We ran DFT-r2SCAN on an Al vacancy paired with N replacing O (VAl–NO) in rhombohedral AlLaO$_{3}$ (R$\bar{3}$c, rhombohedral) (charge +1, C1 symmetry, local vibrational mode: the highest of 2, mainly a stretch of O-N) (remark: its lab check passed, but had no case like this) and found that its harmonic frequency is 1102 cm^-1, its localised-mode wavenumber in the harmonic approximation for ¹⁵N rather than ¹⁴N on the defect's N site is 1081 cm^-1 and its harmonic vibrational frequency with ¹⁸O substituted for ¹⁶O at an O site 1.34 Å from the defect N atom is 1081 cm^-1.

We ran DFT-PBEsol on the band of the rock of CH3 bonded to C (mixed with the rock of CH2 bonded to C and N; the 4th highest in wavenumber of 7 such; 3 modes per cell) at the reacting site after the step O-H* + Hf(NEt2)4 → O-Hf(NEt2)3* + HNEt2 on alpha-cristobalite SiO$_{2}$ (101) surface carrying 4.9 × 10¹⁴ single silanols/cm² (simulation cell of 1.6 nm²) (remark: such values missed their lab check in r2SCAN+rVV10; the product may have lower forms) and found that its intensity-weighted average harmonic wavenumber is 749 cm^-1.

When the band of the O-H stretch of OH bonded to Ga (one mode per cell) at the reacting site before the step O-SiH2(NEt2)* + H2O → O-SiH2(OH)* + HNEt2 (earlier: SiH2(NEt2)2 binds at O-H and loses NEt2 as HNEt2) on amorphous InGaZnO$_{4}$ with a surface OH density of 6.9 nm⁻² (simulation cell of 1.2 nm²) is calculated with DFT-PBEsol (remark: such values missed their lab check in r2SCAN+rVV10; one small patch, and a learned potential made the glass), the harmonic vibrational frequency is 3701 cm^-1.

When the band of the C-H stretch of CH3 bonded to Si (one mode per cell) at the reacting site after the step SiMe3Cl → SiMe3* + Cl* on adsorbate-free ($\bar{1}$11) face of monoclinic-phase HfO$_{2}$ (simulation cell of 1.3 nm²) is calculated with r2SCAN+rVV10 (remark: such values missed their lab check in r2SCAN+rVV10; the product may have lower forms), the harmonic vibrational frequency is 3057 cm^-1, the fundamental frequency in the Morse oscillator model is 2930 cm^-1 and the ω$_{harm}$ (D in place of H) is 2250 cm^-1.

When the band of the O-H stretch of hydrogen-bonded OH bonded to three Al (the higher in wavenumber of 2 such; one mode per cell) at the reacting site after the step O-H* + HfCl4 → O-HfCl3* + HCl on hydroxylated (1$\bar{1}$02) surface of α-Al$_{2}$O$_{3}$ at OH coverages of 4.1 nm⁻² (terminal) and 4.1 nm⁻² (bridging) (simulation cell of 1.2 nm²) is calculated with DFT-PBEsol (remark: such values missed their lab check in r2SCAN+rVV10; the product may have lower forms), the harmonic vibrational frequency is 2188 cm^-1.

When Na replacing Zn paired with Al replacing Zn (NaZn–AlZn) in cubic ZnS (charge 0, Cs symmetry, local vibrational mode: the 2nd highest of 5 found about its light atoms, mainly a stretch of S-Al) is calculated with DFT-r2SCAN (remark: the defect has a further local mode, which wasn't calculated), the harmonic frequency is 435 cm^-1, the ω$_{harm}$ (64-site cell, 1 k-point) is 435 cm^-1 and the ω$_{harm}$ (³²S → ³⁴S, one atom 2.27 Å from the defect Al) is 431 cm^-1.

When the band of the bend of SiH bonded to three Si (the lower in wavenumber of 2 such; 2 modes per cell) at the reacting site after the step Ge2H6(g) → GeH3* + GeH3* (at two bonded surface atoms (bare Ge and bare Ge)) on otherwise H-terminated Si(110) (simulation cell of 1.3 nm²) is calculated with r2SCAN+rVV10 (remark: the product may have lower forms), the intensity-weighted average harmonic wavenumber is 616 cm^-1 and the ω$_{harm}$ (D in place of H) is 463 cm^-1.

We ran rev-vdW-DF2 on the band of the rock of CH3 bonded to Si (mixed with the antisymmetric Si-C stretch of CH3 bonded to Si; the 3rd highest in wavenumber of 3 such; 2 modes per cell) at the reacting site after the step O-H* + SiMe3(NMe2) → O-SiMe3* + HNMe2 on fully passivated Ge(100)-2×1 with one OH on each dimer atom along one side of the row and one H on each along the other (simulation cell of 1.3 nm²) (remark: the product may have lower forms) and found that its intensity-weighted average harmonic wavenumber is 669 cm^-1.

We ran RPBE at r2SCAN's lattice on Mg on C's site next to interstitial C in C (Fd-3m) (charge -2, C1 but nearly Cs symmetry, local vibrational mode: the 2nd highest of 2 found about its light atoms, mostly of atoms other than the defect's C) (remark: the defect has a further local mode, which wasn't calculated) and found that its harmonic frequency is 1448 cm^-1.

When Si replacing Y paired with N replacing O (SiY–NO) in cubic Y$_{2}$O$_{3}$ (charge +4, C1 symmetry, local vibrational mode: the 3rd highest of 6) is calculated with PBEsol at r2SCAN's lattice (remark: its lab check passed, but had no case like this), the harmonic frequency is 844 cm^-1.

We ran RPBE at r2SCAN's lattice on N replacing O paired with Al replacing In (NO–AlIn) in cubic In$_{2}$O$_{3}$ (charge 0, C1 symmetry, local vibrational mode: the 3rd highest of 3, in a phonon gap) (remark: its lab check passed, but had no case like this) and found that its harmonic frequency is 272 cm^-1.

We ran RPBE at r2SCAN's lattice on Sn replacing Ga paired with Li replacing Ga (SnGa–LiGa) in wurtzite GaN (P6$_{3}$mc, hexagonal) (charge -1, Cs symmetry, local vibrational mode: the highest of 9, mostly of atoms other than the defect's Li) (remark: may lie within the host's longitudinal optical band) and found that its harmonic frequency is 743 cm^-1.

We ran DFT-r2SCAN on Se on As's site next to Si on As's site in zinc-blende GaAs (F-43m) (charge 0, Cs symmetry, local vibrational mode: the 2nd highest of 3) and found that its harmonic frequency is 400 cm^-1, its ω$_{harm}$ (64-site cell, 1 k-point) is 404 cm^-1 and its harmonic frequency with the defect's ²⁸Si replaced by ³⁰Si is 389 cm^-1.

When a vacancy of Te next to interstitial H in ZnTe (F-43m) (charge +1, C2v symmetry, local vibrational mode: the 3rd highest of 4 found about its light atoms, a bend or wag of H across its bonds to Zn and Zn) is calculated with PBEsol at r2SCAN's lattice, the ω$_{harm}$ (64-site cell, 1 k-point) is 580 cm^-1.

When the band of the symmetric Rh-C stretch of CH3 bonded to three Rh (one mode per cell) at the reacting site after the step InMe3 → InMe2* + Me* on clean Rh(111) surface (simulation cell of 1.0 nm²) is calculated with rev-vdW-DF2 (remark: such values missed their lab check in r2SCAN+rVV10; the product may have lower forms), the harmonic vibrational frequency is 350 cm^-1.

We ran RPBE at r2SCAN's lattice on N on O's site next to Si on La's site in hexagonal La2O3 (P-3m1) (charge +3, at a 4-fold site of O, C1 symmetry, local vibrational mode: the 2nd highest of 5) (remark: its lab check passed, but had no case like this) and found that its harmonic frequency is 900 cm^-1.

We ran DFT-r2SCAN on an In vacancy paired with a P-on-In antisite (VIn–PIn) in zinc blende InP (charge -1, Cs symmetry, local vibrational mode: the 2nd highest of 10 found about its light atoms) (remark: further local modes may be missing) and found that its harmonic frequency is 367 cm^-1 and its ω$_{harm}$ (64-site cell, 1 k-point) is 362 cm^-1.

When Nb replacing W paired with N replacing Se (NbW–NSe) in 2H-WSe$_{2}$ (2H polytype, at the measured lattice, charge -1, Cs symmetry, local vibrational mode: the 2nd highest of 3) is calculated with RPBE, the harmonic frequency is 551 cm^-1.

We ran DFT-r2SCAN on H at an interstitial site paired with O replacing N (H$_{i}$–O$_{N}$) in h-BN (P6$_{3}$/mmc, hexagonal) (at the measured lattice, charge +1, Cs symmetry, local vibrational mode: the only one, mainly a stretch of B-H) and found that its harmonic frequency is 1673 cm^-1 and its ω$_{harm}$ (96-site cell, 1 k-point) is 1652 cm^-1.

When a gain peak (mostly the Si-H stretch of SiH bonded to three Ir) in the infrared difference spectrum (after less before, reacting groups only, field normal to the surface, 20 cm-1 line width) of the step SiH2Cl* → SiH2* + Cl* (earlier: SiH2Cl2 dissociates at its bond to Cl) on bare Ir(111) (1.0 nm² cell) is calculated with r2SCAN+rVV10 (remark: such values missed their lab check in r2SCAN+rVV10; one H had left the Si atom beforehand, which the equation doesn't show; the product may have lower forms), the harmonic vibrational frequency is 2209 cm^-1.

When the band of the umbrella of CH3 bonded to N (6 modes per cell) at the reacting site after the step N-H* + Hf(NMe2)4 → N-Hf(NMe2)3* + HNMe2 on β-Si$_{3}$N$_{4}$(10$\bar{1}$0) (NH$_{2}$: 4.5 nm⁻², NH: 4.5 nm⁻²) (simulation cell of 1.3 nm²) is calculated with rev-vdW-DF2 (remark: such values missed their lab check in r2SCAN+rVV10; the product may have lower forms), the intensity-weighted average harmonic wavenumber is 1390 cm^-1.

We ran DFT-PBEsol on the band of the torsion of CH3 bonded to two Mo and Pt (mixed with the symmetric Mo-C stretch of CH3 bonded to two Mo and Pt; one mode per cell) at the reacting site after the step Pt(MeCp)Me3 → Pt(MeCp)Me2* + Me* on clean Mo(110) surface (simulation cell of 1.1 nm²) (remark: such values missed their lab check in r2SCAN+rVV10; other bonds also changed, which the equation doesn't show; the product may have lower forms) and found that its harmonic vibrational frequency is 421 cm^-1.

When Ti replacing Mo paired with O replacing S (TiMo–OS) in molybdenite (MoS$_{2}$) (P6$_{3}$/mmc, hexagonal) (2H polytype, at the measured lattice, charge 0, Cs symmetry, local vibrational mode: the highest of 4) is calculated with DFT-HSE06, the harmonic frequency is 570 cm^-1.